DFT results

## SrCaIr2In8 in Pmm2
PET-OMat-S (machine-learned potential) results
V/N: 24 Å³ per atom

## HfIn5Rh in P4/mmm, no. 123, at 2 GPa
PBEsol results
V/N: 21 Å³ per atom